Simulation summary

CsRbSiTe3 [C2/m] by r²SCAN+rVV10 -> bulk/shear modulus ratio 2.36, longitudinal speed of sound 2.20 km/s, transverse wave speed c_T 1.14 km/s, v_m 1.28 km/s, Debye temp. 110 K, theoretical minimum κ_L 0.21 W m-1 K-1
Cu7Ag [C2/m] by DFT-r2SCAN (remark: metallic, and in good metals electrons carry most of the heat) -> bulk/shear modulus ratio 3.27, longitudinal speed of sound 4.77 km/s, transverse wave speed c_T 2.22 km/s, v_m 2.51 km/s, Debye temp. 324 K, theoretical minimum κ_L 0.97 W m-1 K-1
ScCo3Si2 [P6/mmm] by DFT-r2SCAN (remark: metallic, and in good metals electrons carry most of the heat) -> bulk/shear modulus ratio 1.52, longitudinal speed of sound 7.74 km/s, transverse wave speed c_T 4.59 km/s, v_m 5.08 km/s, Debye temp. 650 K, theoretical minimum κ_L 1.7 W m-1 K-1
Pd7Au2 [P-31m] by DFT-r2SCAN (remark: metallic, and in good metals electrons carry most of the heat) -> bulk/shear modulus ratio 3.55, longitudinal speed of sound 4.24 km/s, transverse wave speed c_T 1.92 km/s, v_m 2.16 km/s, Debye temp. 258 K, theoretical minimum κ_L 0.72 W m-1 K-1
SrZnIn4 [Cmcm] by DFT-r2SCAN (remark: metallic, and in good metals electrons carry most of the heat) -> bulk/shear modulus ratio 2.96, longitudinal speed of sound 3.10 km/s, transverse wave speed c_T 1.49 km/s, v_m 1.68 km/s, Debye temp. 169 K, theoretical minimum κ_L 0.39 W m-1 K-1
K2NiF4 (potassium tetrafluoronickelate(II)) [I4/mmm] by r²SCAN+U -> bulk/shear modulus ratio 2.05, longitudinal speed of sound 5.18 km/s, transverse wave speed c_T 2.81 km/s, v_m 3.14 km/s, Debye temp. 379 K, theoretical minimum κ_L 0.99 W m-1 K-1
ScZr2Ga2 [P4/mbm] by DFT-r2SCAN (remark: metallic, and in good metals electrons carry most of the heat) -> bulk/shear modulus ratio 1.57, longitudinal speed of sound 5.68 km/s, transverse wave speed c_T 3.34 km/s, v_m 3.70 km/s, Debye temp. 405 K, theoretical minimum κ_L 0.93 W m-1 K-1
Y2GeS5 [P21/c] by DFT-r2SCAN -> bulk/shear modulus ratio 2.53, longitudinal speed of sound 5.05 km/s, transverse wave speed c_T 2.57 km/s, v_m 2.88 km/s, Debye temp. 308 K, theoretical minimum κ_L 0.73 W m-1 K-1